At the r2SCAN level, CuNbO3 (R-3c) shows an electron mass (in the ab plane) of 0.78 m_e and an electron mass (along c) of 0.41 m_e. At the r2SCAN+U level, CoRhF6 (C2) shows an electron mass (along b) of 3.0 m_e, an electron mass (at 5° from [10−1]) of 3.0 m_e and an electron mass (at 8° from [101]) of 6.8 m_e. At the r2SCAN+rVV10 level, C22H32NiO4P2S4 (P-1) shows an electron mass (at 5° from [110]) of 22 m_e. According to r2SCAN+rVV10, TiSnF6 (P2/c) has an electron mass (at 18° from c) of 3.8 m_e, an electron mass (at 18° from the normal to the bc plane) of 4.6 m_e and an electron mass (along b) of 7.0 m_e.